{"formula": "amorphous InGaZnO4 (cooled at 3 K/ps)", "case": "Zn atom (bonded to 5 O at 2.00 to 2.27 Å), defect-free, quenched sample 4", "xc": "HSE06 on r2SCAN geometries", "remark": "such values missed their lab check; a learned potential made the glass", "quadrupole coupling C_Q of ⁶⁷Zn [MHz]": -20.8}